| Crystal | Symmetry | Case | Theory | Remark | Result |
|---|---|---|---|---|---|
| Mo6Ag | No. 69 | (0 1 0) slab, slab thickness = 6.6 Å | r²SCAN+D3(BJ)-ATM | - | density of electronic states g(E) within roughly 0.2 eV on either side of the Fermi level 0.927 states/eV per atom |
| Nb3TeI7 | No. 156 | free-standing 2D crystal, 2 monolayers | HSE06+D3(BJ) | doubtful | IP 4.59 eV |
| Zr3C2Si | No. 194 | neutral O interstitial defect, 36-atom simulation cell | HSE06 | - | density of electronic states g(E) within roughly 0.4 eV on either side of the Fermi level 0.245 states/eV per atom |
| RbSc5Te8 | No. 12 | neutral Te vacancy (site 1 of 4), 28-atom simulation cell | B1WC | - | theoretical gap between the highest occupied and lowest unoccupied levels 0.000 eV |
| Ta2TiO6 | P42/mnm | (001) surface, 8.9 Å film | r²SCAN+rVV10 | - | net magnetization 0.00 μB per atom |
| Co7Ni5 | Pmm2 | neutral Co vacancy (site 5 of 5), 36-atom cell | r2SCAN | - | average nearest-neighbor outward relaxation at the defect site -0.028 Å; displacement d_max of the most displaced host atom 0.049 Å |
| LaOH | No. 216 | - | OFR2 | doubtful: it includes the strain energy of another functional's geometry | ΔEf -2.33 eV atom⁻¹ |
| GdCo4B | No. 191 | neutral Gd vacancy (20-fold site), supercell size: 36 atoms, reference: pure elements | MACE-MPA-0 (machine-learned potential) | - | energy of formation 3.10 eV |
| ordered Mg0.5Hg0.5O | No. 166 | substitutional Ca on the Mg site, 1 in every 13 substituted | r²SCAN+rVV10 | - | substitutional energy -0.55 eV |
| Hg3ZnS2Se2 | Pmm2 | neutral Se vacancy, 32-atom cell, from the pure elements | PET-OMat-S (machine-learned potential) | - | energy of formation 1.26 eV |
| Mo4Rh5Zn | No. 123 | (1 0 1) slab, slab thickness = 10.8 Å | PBEsol | - | density of electronic states g(E) within roughly 0.2 eV on either side of the Fermi level 0.802 states/eV per atom |
| Cu2ZnI4 | I-42m | - | r2SCAN | - | unit cell dimension a 6.071 Å; c-axis lattice parameter 11.91 Å |
| LiPoO2Br | No. 11 | (0 1 0) slab, slab thickness = 4.1 Å | r2SCAN | - | IP 6.97 eV |
| SrPt2GaAl | No. 119 | (1 0 0) slab, slab thickness = 6.3 Å | r2SCAN | - | electron work function 3.65 eV |
| CoPt2Cu2 | No. 166 | - | EAM (force field) | - | elastic constant C44 43.35 GPa; VRH Poisson's ratio 0.367; longitudinal wave speed cL in a polycrystal 3.939 km/s; speed of sound (shear waves, polycrystal) 1.804 km/s; elastic Debye temperature θD 259.6 K |
| GeSb2Te4 | R3m | Rh substituting for Sb (site 1 of 2), 1 in 8 | r²SCAN+rVV10 | - | unit cell dimension a 4.198 Å; c-axis lattice parameter 42.35 Å; doped-site bond distance d_avg, averaged over the 6 nearest neighbours 2.744 Å; relative change in volume per atom -2.647 % |
| Pt2Pd | No. 139 | - | optB88-vdW | - | density of electronic states g(E) within roughly 0.4 eV on either side of the Fermi level 1.581 states/eV per atom |
| HfPt4Se10 | No. 164 | neutral Pt vacancy (site 1 of 2), 45-atom simulation cell | GFN1-xTB (tight binding) | - | density of electronic states g(E) within roughly 0.4 eV on either side of the Fermi level 0.385 states/eV per atom |
| TaWCr2 | No. 225 | (1 1 0) slab, slab thickness = 8.6 Å | MACE-MPA-0 (machine-learned potential) | - | E_surf 2.53 J m⁻² |
| ThZrTiO6 | No. 8 | - | SevenNet-0 (machine-learned potential) | - | V/N 14.2 Å³ per atom |
| Sr2As | No. 139 | substitutional Bi on the As site, 1 in every 10 substituted | vdW-DF-C09 | doubtful: it includes the strain energy of another functional's geometry | substitutional energy 0.58 eV |
| RhAg8 | I4/mmm | - | LDA | doubtful: it includes the strain energy of another functional's geometry | ΔEf 0.12 eV atom⁻¹ |
| ZnReF6 | No. 148 | substitutional Cd on the Zn site, 1 in every 4 substituted | PBEsol | - | total magnetization of the cell 12 μB; largest single-site spin moment (m_max) 1.709 μB |
| TaW4Mo5 | No. 123 | (1 0 1) slab, slab thickness = 12.4 Å | mBEEF | doubtful | density of electronic states g(E) within roughly 0.2 eV on either side of the Fermi level 0.685 states/eV per atom |
| Nb2CN | P-6m2 | As substituting for N (site 2 of 2), 1 in 12 | PBEsol | - | substitutional energy 4.49 eV |
| InAl5Sb6 | No. 156 | substitutional Pb on the In site, 1 in every 4 substituted | r²SCAN+rVV10 | doubtful: it includes the strain energy of another functional's geometry | substitutional energy 1.28 eV |
| CsRb3K2As2 | No. 156 | substitutional Ge on the As site (next to 1 Cs, 3 K and 7 Rb), 1 in every 8 substituted | MACE-MPA-0 (machine-learned potential) | - | substitutional energy 1.63 eV |
| Ti3CAsN | No. 164 | neutral N-on-As antisite defect, 48-atom simulation cell | r2SCAN | - | density of electronic states g(E) within roughly 0.4 eV on either side of the Fermi level 0.381 states/eV per atom |
| TaPt | No. 123 | (1 1 0) slab, slab thickness = 17.8 Å | LDA | doubtful: it includes the strain energy of another functional's geometry | E_surf 3.25 J m⁻² |
| Ba2MgAgAl4 | No. 12 | - | HSE06 | - | density of electronic states g(E) within roughly 0.4 eV on either side of the Fermi level 0.528 states/eV per atom; Hill-averaged shear modulus GH 22.98 GPa; E_VRH 57.43 GPa; maximum zone-centre phonon frequency ω_max of the modelled cell 308.7 cm-1; enthalpy of mixing ΔH_mix from the R-3m end members BaAgAl2 and BaMgAl2 -2.068 meV per atom; VRH Poisson's ratio 0.250 |
| Hg5Zn2Te7 | No. 22 | substitutional Al on the Hg site (site 1 of 3), 1 in every 10 substituted | PET-OMAD-S (machine-learned potential) | - | substitutional energy -0.41 eV |
| Ti4InBiN2 | P-6m2 | (11-20) surface, 6.4 Å film | HSE06 | - | electron work function 3.64 eV |